trigonal C₅Mo₂Ta₂W (P3m1, trigonal) by DFT (PBE) → density of states within about 0.4 eV of the Fermi level 0.414 states/eV per atom
orthorhombic N₃Nb₂Ta (Amm2, orthorhombic), substitutional Hf on the Ta site, 1/5 substitution by r2SCAN meta-GGA → density of states within about 0.4 eV of the Fermi level 0.224 states/eV per atom
cubic titanium carbide, neutral vacant Ti site, 32-atom host supercell by RPBE → density of states within about 0.4 eV of the Fermi level 0.249 states/eV per atom
cubic Nb₃Ta (Fm-3m, cubic), neutral vacant Ta site, 32-atom host supercell by DFT (PBE) → density of states within about 0.4 eV of the Fermi level 1.256 states/eV per atom
tetragonal Cr₂CuSe₄ (I4₁/amd, tetragonal) by MS2 → density of states within about 0.4 eV of the Fermi level 0.309 states/eV per atom, spin polarisation near the Fermi level 46.74 %, largest spin moment on one atom 2.870 μB; vs experiment: Cr2CuSe4 (spinel, Fd-3m): ordered moment 2.8079 μB (for Cr, 4.2 K, B site)
HfTe2 (P-3m1), under +1.2% of biaxial strain in the (0001) plane by PBE+D3(BJ) → density of states within about 0.4 eV of the Fermi level 0.264 states/eV per atom
1T-titanium diselenide, neutral vacant Ti site, 27-atom host supercell by vdW-DF-cx → density of states within about 0.4 eV of the Fermi level 0.390 states/eV per atom
trigonal barium disilicide by r2SCAN meta-GGA → density of states within about 0.4 eV of the Fermi level 0.282 states/eV per atom
rhombohedral Ga₄Li₂PtRh (R-3m, rhombohedral), neutral C in an interstitial position, 32-atom host supercell by DFT-LDA → density of states within about 0.4 eV of the Fermi level 0.304 states/eV per atom
tetragonal CSi₃ (P-4m2, tetragonal) by GFN1-xTB (tight binding) → density of states within about 0.4 eV of the Fermi level 0.111 states/eV per atom
hexagonal MoNbS₄ (P-6m2, hexagonal), neutral S-on-Nb antisite defect, 24-atom supercell at +3% (0001) epitaxial strain by GFN1-xTB (tight binding) (remark: doubtful: it relaxed to a cell whose proportions differ from the given one's by over 8%) → density of states within about 0.4 eV of the Fermi level 0.359 states/eV per atom
orthorhombic HfN₃Ti₂ (Immm, orthorhombic), substitutional C on the N site (site 1 of 2), dopant: C, 16.7% by DFT-LDA → density of states within about 0.4 eV of the Fermi level 0.367 states/eV per atom